Computed values

Within the bands' velocities (r2SCAN, with PBEsol's spin-orbit correction), Sn3Te (P4/mmm, no. 123) is found to have a plasma frequency (r2SCAN, with any SOC correction) of 6.36 eV.

Within phonons alone in r2SCAN, at 300 K, Zr2SnC MAX phase is found to have an electron mean free path λ at 300 K (r2SCAN) of 9.1 nm.